Computed values

1. orthorhombic AlGaS₃ (space group Pmm2, no. 25): PET-OMAD-S (machine-learned potential) shear modulus (Hill average) 19.41 GPa, Young's modulus (Hill average) 48.16 GPa, Poisson's ratio (Hill average) 0.241, longitudinal speed of sound in a polycrystal 4.344 km/s, transverse speed of sound in a polycrystal 2.538 km/s, elastic Debye temperature 302.5 K
2. rhombohedral SrCoCuZn (space group R3m, no. 160): PET-OMat-S (machine-learned potential) (remark: doubtful: the cell is unstable against strain in DFT) shear modulus (Hill average) 25.09 GPa, Young's modulus (Hill average) 65.30 GPa, elastic constant C11 133.6 GPa, elastic constant C12 59.03 GPa, elastic constant C13 14.94 GPa, elastic constant C33 80.28 GPa
3. orthorhombic BaAg₂MnS₄ (space group I222, no. 23): SevenNet-0 (machine-learned potential) (remark: doubtful: it relaxed to a cell whose proportions differ from the given one's by over 8%) shear modulus (Hill average) 11.49 GPa, Young's modulus (Hill average) 31.06 GPa, Poisson's ratio (Hill average) 0.352, longitudinal speed of sound in a polycrystal 3.239 km/s, transverse speed of sound in a polycrystal 1.548 km/s, elastic Debye temperature 181.7 K
4. hexagonal KYbSe₂ (space group P6₃/mmc, no. 194): PET-OMat-S (machine-learned potential) shear modulus (Hill average) 23.88 GPa, Young's modulus (Hill average) 58.96 GPa, elastic constant C11 74.62 GPa, elastic constant C12 22.40 GPa, elastic constant C13 18.83 GPa, elastic constant C33 64.64 GPa
5. orthorhombic K₂FeSe₂ (space group Ibam, no. 72): PET-OMat-S (machine-learned potential) shear modulus (Hill average) 9.64 GPa, Young's modulus (Hill average) 24.97 GPa, Poisson's ratio (Hill average) 0.296, longitudinal speed of sound in a polycrystal 3.200 km/s, transverse speed of sound in a polycrystal 1.724 km/s, elastic Debye temperature 184.6 K
6. trigonal Hf₃ZrC₂Te₂ (space group P3m1, no. 156): MACE-MPA-0 (machine-learned potential) shear modulus (Hill average) 87.61 GPa, Young's modulus (Hill average) 222.7 GPa, elastic constant C11 261.5 GPa, elastic constant C12 98.10 GPa, elastic constant C13 115.6 GPa, elastic constant C33 278.4 GPa
7. rhombohedral In₂MoWN₆ (space group R3, no. 146): PET-OMat-S (machine-learned potential) shear modulus (Hill average) 54.36 GPa, Young's modulus (Hill average) 146.0 GPa, elastic constant C11 305.7 GPa, elastic constant C12 145.0 GPa, elastic constant C13 91.07 GPa, elastic constant C33 189.2 GPa
8. trigonal Hf₆AlGaN (space group P3m1, no. 156): PET-OMat-S (machine-learned potential) shear modulus (Hill average) 63.83 GPa, Young's modulus (Hill average) 164.0 GPa, elastic constant C11 220.6 GPa, elastic constant C12 88.28 GPa, elastic constant C13 78.13 GPa, elastic constant C33 213.0 GPa
9. monoclinic PbSn₄Te₅ (space group C2/m, no. 12): PET-OMat-S (machine-learned potential) shear modulus (Hill average) 20.11 GPa, Young's modulus (Hill average) 51.23 GPa, Poisson's ratio (Hill average) 0.274, longitudinal speed of sound in a polycrystal 3.136 km/s, transverse speed of sound in a polycrystal 1.750 km/s, elastic Debye temperature 180.2 K
10. monoclinic Al₆N₃As₂P (space group Cm, no. 8): PET-MAD-S 1.6 (machine-learned potential) shear modulus (Hill average) 67.35 GPa, Young's modulus (Hill average) 171.1 GPa, Poisson's ratio (Hill average) 0.270, Vickers hardness (empirical estimate) 10.17 GPa, longitudinal speed of sound in a polycrystal 7.836 km/s, transverse speed of sound in a polycrystal 4.398 km/s
11. BeMnO2 (space group I-42d), on the lattice of BeMgO2: DFT (PBEsol) shear modulus (Hill average) 61.77 GPa, Young's modulus (Hill average) 168.1 GPa, elastic constant C11 287.9 GPa, elastic constant C12 177.4 GPa, elastic constant C13 176.8 GPa, elastic constant C33 206.6 GPa
12. orthorhombic Y₄SiGeSe₂ (space group Cmmm, no. 65): PET-OMat-S (machine-learned potential) shear modulus (Hill average) 39.15 GPa, Young's modulus (Hill average) 98.89 GPa, Poisson's ratio (Hill average) 0.263, longitudinal speed of sound in a polycrystal 4.845 km/s, transverse speed of sound in a polycrystal 2.748 km/s, elastic Debye temperature 312.8 K
13. hexagonal Hf₃Zr₃RuSb₂ (space group P6̄2m, no. 189): PET-MAD-S 1.6 (machine-learned potential) shear modulus (Hill average) 50.32 GPa, Young's modulus (Hill average) 131.3 GPa, elastic constant C11 175.5 GPa, elastic constant C12 87.61 GPa, elastic constant C13 84.24 GPa, elastic constant C33 148.2 GPa
14. Al2Ga6P2Sb5As (space group Cm): PET-OMAD-S (machine-learned potential) shear modulus (Hill average) 30.44 GPa, Young's modulus (Hill average) 77.44 GPa, Poisson's ratio (Hill average) 0.272, Vickers hardness (empirical estimate) 4.597 GPa, longitudinal speed of sound in a polycrystal 4.433 km/s, transverse speed of sound in a polycrystal 2.481 km/s
15. SrMg2Te3 (space group P-3m1): PET-OMat-S (machine-learned potential) shear modulus (Hill average) 24.15 GPa, Young's modulus (Hill average) 60.54 GPa, elastic constant C11 70.19 GPa, elastic constant C12 25.33 GPa, elastic constant C13 25.90 GPa, elastic constant C33 73.73 GPa
16. tetragonal MgZn₄S₄Te (space group I4̄m2, no. 119): MACE-MPA-0 (machine-learned potential) shear modulus (Hill average) 22.57 GPa, Young's modulus (Hill average) 59.92 GPa, elastic constant C11 96.24 GPa, elastic constant C12 27.60 GPa, elastic constant C13 49.63 GPa, elastic constant C33 74.76 GPa
17. monoclinic La₄Y₂Ge₃Se₃ (space group Cm, no. 8): PET-OMAD-S (machine-learned potential) shear modulus (Hill average) 22.07 GPa, Young's modulus (Hill average) 58.97 GPa, energy relative to the C2/m order -2.099 meV/atom, Poisson's ratio (Hill average) 0.336, longitudinal speed of sound in a polycrystal 3.860 km/s, transverse speed of sound in a polycrystal 1.918 km/s
18. cubic Cs₂KAsF₆ (space group Fm3̄m, no. 225): PET-MAD-S 1.6 (machine-learned potential) shear modulus (Hill average) 17.65 GPa, Young's modulus (Hill average) 45.58 GPa, elastic constant C11 73.78 GPa, elastic constant C12 17.60 GPa, elastic constant C44 12.82 GPa, Poisson's ratio (Hill average) 0.291
19. orthorhombic ZnZrO₃ (space group Pnma, no. 62): DFT (PBEsol) shear modulus (Hill average) 79.55 GPa, Young's modulus (Hill average) 208.8 GPa, Poisson's ratio (Hill average) 0.312, longitudinal speed of sound in a polycrystal 6.978 km/s, transverse speed of sound in a polycrystal 3.644 km/s
20. orthorhombic Ti₄Pt₂Si₃Ge (space group Amm2, no. 38): MACE-MPA-0 (machine-learned potential) shear modulus (Hill average) 77.12 GPa, Young's modulus (Hill average) 198.2 GPa, Poisson's ratio (Hill average) 0.285, longitudinal speed of sound in a polycrystal 5.593 km/s, transverse speed of sound in a polycrystal 3.065 km/s, elastic Debye temperature 413.1 K
21. orthorhombic Fr₃CsBrCl₃ (space group Amm2, no. 38): DFT (PBEsol) shear modulus (Hill average) 6.01 GPa, Young's modulus (Hill average) 15.78 GPa, median energy of the optical transitions 9.755 eV, Poisson's ratio (Hill average) 0.311, longitudinal speed of sound in a polycrystal 2.178 km/s
22. hexagonal Y₃CoInS₇ (space group P6₃, no. 173): SevenNet-0 (machine-learned potential) shear modulus (Hill average) 21.99 GPa, Young's modulus (Hill average) 58.12 GPa, elastic constant C11 81.81 GPa, elastic constant C12 39.70 GPa, elastic constant C13 37.46 GPa, elastic constant C33 97.10 GPa
23. tetragonal TaW₅Mo₄ (space group P4/mmm, no. 123): PET-OMAD-S (machine-learned potential) shear modulus (Hill average) 103.2 GPa, Young's modulus (Hill average) 274.5 GPa, elastic constant C11 424.9 GPa, elastic constant C12 193.8 GPa, elastic constant C13 192.4 GPa, elastic constant C33 419.5 GPa
24. hexagonal SrCoSb (space group P6₃/mmc, no. 194), at the lattice parameters of SrPdSb: HSE06 hybrid DFT (remark: doubtful) shear modulus (Hill average) 25.48 GPa, Young's modulus (Hill average) 64.84 GPa, elastic constant C11 107.6 GPa, elastic constant C12 48.67 GPa, elastic constant C13 25.33 GPa, elastic constant C33 52.22 GPa
25. rhombohedral AgCu₃Al₃ (space group R3m, no. 160): SevenNet-l3i5 (machine-learned potential) shear modulus (Hill average) 33.88 GPa, Young's modulus (Hill average) 93.09 GPa, elastic constant C11 162.5 GPa, elastic constant C12 99.45 GPa, elastic constant C13 100.4 GPa, elastic constant C33 182.7 GPa
26. WNi8 (space group I4/mmm): MACE-MPA-0 (machine-learned potential) shear modulus (Hill average) 94.94 GPa, Young's modulus (Hill average) 247.7 GPa, elastic constant C11 354.8 GPa, elastic constant C12 94.50 GPa, elastic constant C13 174.0 GPa, elastic constant C33 308.1 GPa
27. rhombohedral InGaF₆ (space group R3̄, no. 148): SevenNet-l3i5 (machine-learned potential) shear modulus (Hill average) 30.12 GPa, Young's modulus (Hill average) 66.21 GPa, elastic constant C11 58.90 GPa, elastic constant C12 -11.48 GPa, elastic constant C13 24.96 GPa, elastic constant C33 87.76 GPa
28. monoclinic AgYS₂O₈ (space group C2/m, no. 12): MACE-MPA-0 (machine-learned potential) (remark: doubtful: it relaxed to a cell whose proportions differ from the given one's by over 8%) shear modulus (Hill average) 13.21 GPa, Young's modulus (Hill average) 33.51 GPa, Poisson's ratio (Hill average) 0.268, longitudinal speed of sound in a polycrystal 3.635 km/s, transverse speed of sound in a polycrystal 2.046 km/s, elastic Debye temperature 263.3 K
29. tetragonal Ag₆CdGa (space group P4/mmm, no. 123): PET-MAD-S 1.6 (machine-learned potential) shear modulus (Hill average) 21.45 GPa, Young's modulus (Hill average) 58.97 GPa, elastic constant C11 92.88 GPa, elastic constant C12 71.10 GPa, elastic constant C13 71.76 GPa, elastic constant C33 92.63 GPa
30. triclinic CuAgAl₂Te₄ (space group P1, no. 1): PET-MAD-S 1.6 (machine-learned potential) shear modulus (Hill average) 17.19 GPa, Young's modulus (Hill average) 45.99 GPa, highest zone-centre vibration of the computed cell 353.8 cm⁻¹, energy relative to the I-4 order 49.76 meV/atom, Poisson's ratio (Hill average) 0.338, longitudinal speed of sound in a polycrystal 3.667 km/s
31. MgRh2S4 (space group Fd-3m), on the lattice of MnRh2S4: vdW-DF2 shear modulus (Hill average) 33.35 GPa, Young's modulus (Hill average) 89.95 GPa, elastic constant C11 129.6 GPa, elastic constant C12 83.61 GPa, elastic constant C44 42.81 GPa
32. monoclinic Cu₂ZnSiTe₃S (space group Pc, no. 7): PET-MAD-S 1.6+D3(BJ) (machine-learned potential) shear modulus (Hill average) 27.15 GPa, Young's modulus (Hill average) 71.14 GPa, Poisson's ratio (Hill average) 0.310, longitudinal speed of sound in a polycrystal 4.218 km/s, transverse speed of sound in a polycrystal 2.213 km/s, elastic Debye temperature 256.2 K